DFT results

With r²SCAN+rVV10//rev-vdW-DF2, we obtain for CHC(O)CHC on Mo(110) (remark: the same calculation in rev-vdW-DF2 missed its lab check) a formation energy E<sub>f</sub> with respect to gaseous CH<sub>4</sub>, H<sub>2</sub>O and H<sub>2</sub> of 3.59 eV.
With rev-vdW-DF2, we obtain for NHCHCHN adsorbed on Al/Ni-terminated NiAl(110) (remark: this method missed its lab check) a formation energy E<sub>f</sub> with respect to gaseous NH<sub>3</sub>, CH<sub>4</sub> and H<sub>2</sub> of 2.52 eV.
Calculations on interstitial F in amorphous In-Ga-Zn oxide (In:Ga:Zn = 2:2:1) (at a site where it rests at charge -1 as a fluoride ion, with F bonded to In at 2.13 Å, In at 2.16 Å, Fermi level at the conduction band minimum, against ½F2) with HISS (remark: a learned potential made the glass; not checked against measurements; one site in one model) yield a ΔE<sub>f</sub> (charge -1) of -3.51 eV.
Calculations on the CCCHCC adsorbate on a Sc/Si-terminated ScSi(010) slab (bulk axes c < a < b) with RPBE//rev-vdW-DF2 (remark: the same calculation in rev-vdW-DF2 missed its lab check) yield a ΔE<sub>f</sub> [CH<sub>4</sub>(g)/H<sub>2</sub>(g) reference] of 8.88 eV.
Calculations on CH<sub>2</sub>CNHC on Rh(111) with optB88-vdW//rev-vdW-DF2 (remark: the same calculation in rev-vdW-DF2 missed its lab check) yield a formation energy E<sub>f</sub> with respect to gaseous CH<sub>4</sub>, NH<sub>3</sub> and H<sub>2</sub> of 3.85 eV.
Calculations on CH3C(C)CH3 adsorbed on Ni(111) with optB88-vdW//rev-vdW-DF2 (remark: the same calculation in rev-vdW-DF2 missed its lab check) yield a ΔE<sub>f</sub> [CH<sub>4</sub>(g)/H<sub>2</sub>(g) reference] of 2.81 eV.
With rev-vdW-DF2, we obtain for CCHC(CC)CHCHCC on O/Ru(0001) at an O precoverage of 9.8 atoms/nm² (A = 1.02 nm²) (remark: this method missed its lab check on clean surfaces; the layer rearranges into a higher form than its reference, and a lower one may exist; an adsorbed state may be short-lived) a ΔE<sub>f</sub> [CH<sub>4</sub>(g)/H<sub>2</sub>(g) reference] of 13.94 eV and an adsorption energy relative to that on the clean surface (positive = destabilized) of 4.08 eV.
Calculations on NiCp adsorbed on Ni/Si-terminated NiSi(010) (axes b < a < c) with rev-vdW-DF2 (remark: this method missed its lab check) yield a formation energy relative to Ni(s), CH<sub>4</sub>(g) and H<sub>2</sub>(g) of 4.00 eV.
With r²SCAN+rVV10//rev-vdW-DF2, we obtain for CCCHCC adsorbed on CoAl(110) exposing both Al and Co atoms (remark: the same calculation in rev-vdW-DF2 missed its lab check; the slab's lower magnetic state isn't used) a ΔE<sub>f</sub> [CH<sub>4</sub>(g)/H<sub>2</sub>(g) reference] of 7.49 eV.
Calculations on surface-bound Rh(CH<sub>3</sub>NC(CH<sub>3</sub>)NCH<sub>2</sub>)(CO)<sub>2</sub> on RhAl(110) with mixed aluminum–rhodium termination with rev-vdW-DF2 (remark: this method missed its lab check; some starts fell apart, so it may be short-lived) yield a formation energy (reference states: Rh(s), CH<sub>4</sub>(g), NH<sub>3</sub>(g), H<sub>2</sub>O(g), H<sub>2</sub>(g)) of 6.46 eV.
With PBEsol, we obtain for the self-adatom on the (110) surface of face-centered cubic iridium (larger supercell (160 sites), unreconstructed surface) (remark: not checked against measurements) a formation energy relative to the bulk of 0.75 eV.
Calculations on N on O's site in amorphous InGaZnO4 (cooled at 270 K/ps) (at an O site originally bonded to Ga at 1.87 Å, Ga at 1.92 Å, In at 2.18 Å, Zn at 2.22 Å, Fermi level at the conduction band minimum, against ½N2 and ½O2) with HISS (remark: a learned potential made the glass; not checked against measurements, and a related check on crystals missed; a single hole may be bound too weakly; one site in one model; may include the glass's own relaxation) yield a ΔE<sub>f</sub> (charge 0) of 4.99 eV.
Calculations on PF on the Si-terminated IrSi(011) surface (axes b < a < c) with RPBE//rev-vdW-DF2 (remark: the same calculation in rev-vdW-DF2 missed its lab check) yield a formation energy E<sub>f</sub> with respect to gaseous HF, PH<sub>3</sub> and H<sub>2</sub> of -1.01 eV.
With RPBE//rev-vdW-DF2, we obtain for CF<sub>2</sub>C(O)O on Cu(111) (remark: the same calculation in rev-vdW-DF2 missed its lab check) a formation energy referenced to gas-phase H<sub>2</sub>O, CH<sub>4</sub>, HF and H<sub>2</sub> of 6.48 eV.
With HISS, we obtain for F_O in amorphous In-Ga-Zn-O (In:Ga:Zn = 3:1:1) (mean across sites, E<sub>F</sub> at CBM, reservoirs ½F<sub>2</sub> and ½O<sub>2</sub>) (remark: a learned potential made the glass; not checked against measurements; some sites trap no further electrons) a ΔE<sub>f</sub> (charge +1) of -0.98 eV.
With RPBE//rev-vdW-DF2, we obtain for TaH2Cp adsorbed on Si-terminated TaSi2(10-12) (remark: the same calculation in rev-vdW-DF2 missed its lab check; the surface itself rearranges) a formation energy relative to Ta(s), CH<sub>4</sub>(g) and H<sub>2</sub>(g) of 4.54 eV.